Simulation summary

Mg3Se2S (P-3m1) / G0W0 with spin-orbit coupling / computed band gap: 3.6 eV
CuMg2V2O8 (P21/c) / r2SCAN+U with independent particles and r2SCAN+U's gap, where absorption reaches 1 per μm (remark: by direct transitions alone, 0.33 eV above the indirect gap) / threshold energy hν for an absorption coefficient of 1 per micron: 2.46 eV
Zr2TiC3 (P-3m1) / phonons alone in r2SCAN, at 300 K / electron mean free path at room temperature: 18.4 nm / ρph(300 K) from r2SCAN with any SOC correction: 17.46 μΩ cm
GdIr3B2 (P6/mmm) / Meep, on r2SCAN / extinction ratio of the wire grid at 193 nm: 27.9 dB / WGP transmittance at 193 nm: 28 %
DyCrTeO6 (P-31c) / HSE06, on the structure from r2SCAN+U, of the electrons alone, at long wavelengths / n (HSE06): 1.952 / birefringence Δn calculated with HSE06: 0.152
K2ThTe3 (C2/m) / Boltzmann equation in r2SCAN / relative coherence contribution to the lattice thermal conductivity at room temperature (BTE, r2SCAN): 8.92 % / maximum-to-minimum directional phonon thermal conductivity ratio at room temperature from the r²SCAN functional: 2.01 / lattice thermal conductivity along the least conductive direction at room temperature (r2SCAN): 0.69 W/(m K) / average frequency-normalised phonon broadening at room temperature at the r2SCAN level: 2.5 % / average lattice thermal conductivity at room temperature from the Boltzmann transport equation with r2SCAN: 1.05 W/(m K)
Cu3Se2S (Cmcm) / Boltzmann equation in r2SCAN / average frequency-normalised phonon broadening at room temperature at the r2SCAN level: 3.7 %
KTa3O8 (P21/c) / r2SCAN / mass per unit volume: 7.55 g/cm^3 / energy above the lowest-energy combination of other phases: 56 meV/atom / cohesion energy: 6.94 eV/atom
Pd6Ag2P (Fm-3m) / r2SCAN / λ⟨ω²⟩ (r2SCAN, with any SOC correction): 62 meV² / logarithmic average phonon frequency ω_log in r2SCAN, including any spin-orbit correction: 10.5 meV
BaCuScS3 (Cmcm) / r2SCAN / modulus of elasticity in shear: 39 GPa / Young's modulus E: 98 GPa
Sr3V2O8 (R-3m) / r2SCAN / mass per unit volume: 4.48 g/cm^3 / energy above the lowest-energy combination of other phases: -90 meV/atom / cohesion energy: 6.01 eV/atom
CaFeO4 (P2/c) / Boltzmann equation in r2SCAN / relative coherence contribution to the lattice thermal conductivity at room temperature (BTE, r2SCAN): 9.00 % / ⟨Γ/ω⟩ (phonon BTE, r2SCAN, 300 K): 2.59 %
La3In5O12 (Ia-3d) / r2SCAN / formation energy per atom: -2.5 eV/atom
Li2Ni3Zn4 (P-3m1) / r2SCAN / compression modulus: 113 GPa
ordered Mg0.5Zn0.5SiP2 (I-4) / perturbation theory (r2SCAN) / electronic dielectric constant supplied to AMSET: 8.6
CsNdCdTe3 (Cmcm) / r2SCAN+rVV10 / formation energy per atom: -1.3 eV/atom
SrYScO4 (Pnma) / HSE06 / computed band gap: 5.2 eV
AlB2-type YSi2 / r2SCAN / root-mean-square band velocity at EF: 7.79 10⁵ m/s / ωp,a: 7.85 eV / ħω_p,b: 7.85 eV / plasma frequency ωp along c: 5.37 eV
AgCuMgSiTe4 (I-4) / AMSET without the carriers' screening of phonons (r2SCAN's bands fitted to HSE06's, with spin-orbit coupling) / AMSET-calculated hole mobility μh at 600 K: 66 cm2/V·s / p-type PF_max (AMSET, 600 K): 21.0 μW/(cm K²) / thermoelectric power from AMSET for 10¹⁹ holes/cm³ at 600 K: 361 uV/K / peak p-type ZT at 600 K with an assumed lattice thermal conductivity: 0.77 / AMSET hole mobility along the second-best axis at 600 K: 65 cm2/V·s / hole POP scattering rate at 600 K (undoped crystal): 43.7 per ps
MgAg2 (Cmcm), (001) surface / r2SCAN / E_surf: 0.9 J m⁻²
LaScSi (001) (I4/mmm) / r2SCAN / WF: 2.3 eV
Ag2MnSnS4 (I-4) / r2SCAN / d33,max: 8.8 pC/N / largest e33 over all crystal orientations: 0.34 C m⁻² / maximum e31,f: 0.39 C m⁻² / hydrostatic piezoelectric charge coefficient: 0.0 pC/N / maximum shear piezoelectric coefficient: 18.2 pC/N
Cu3SiTe4 (I-42m) / r2SCAN+rVV10 / modulus of elasticity in shear: 22 GPa / Young's modulus E: 59 GPa
half-Heusler ErNiBi (F-43m) / r2SCAN+rVV10 / mass per unit volume: 11.24 g/cm^3 / energy above the lowest-energy combination of other phases: -69 meV/atom